Q: What does HSE12s give for the (001) surface of TiW2 (I4/mmm) (9.5 Å film)?
A: The calculated band-gap energy is 0.0 eV.

Task: estimate the DFT-PBEsol result for a (100)-oriented surface of LaInO (P4/nmm, tetragonal) (10.1 Å film).
Answer: surface formation energy 0.6 J/m2

Task: estimate the SevenNet-l3i5 (machine-learned potential) result for the (100) surface of USbS (P4/nmm) (10.0 Å film).
Answer: surface formation energy 0.6 J/m2

Task: estimate the OFR2 result for Ca₃IrSn₃ (P1̄, triclinic).
Answer: electronic density of states near the Fermi level (within about 0.4 eV) 0.435 states/eV per atom

Q: What does DFT (r2SCAN) give for Fe incorporated on the Ni sublattice (FeNi) in L12 PtNi₃ (Pm3̄m, cubic) (1 in 24)?
A: The electronic density of states near the Fermi level (within about 0.4 eV) is 1.067 states/eV per atom, the spin polarisation of the electronic states near the Fermi level is -70.60 %, the total magnetization of the cell is 25.3 μ_B and the largest atomic spin magnetic moment is 3.280 μ_B.

Task: estimate the HSEsol result for CaCoC2O6 (R-3).
Answer: calculated widest gap in the density of states around EF 4.272 eV, calculated occupied-unoccupied gap 4.272 eV and largest atomic spin magnetic moment 2.718 μ_B

Task: estimate the r2SCAN+D3(BJ)-ATM result for CdPtRh2O6 (Cmmm).
Answer: electronic density of states near the Fermi level (within about 0.4 eV) 0.605 states/eV per atom

Task: estimate the HSEsol+SOC result for a (110)-oriented surface of NaTl₂AlF₆ (Fm3̄m, cubic) (5.9 Å film) (remark: doubtful: it includes the strain energy of another functional's geometry).
Answer: surface formation energy 0.3 J/m2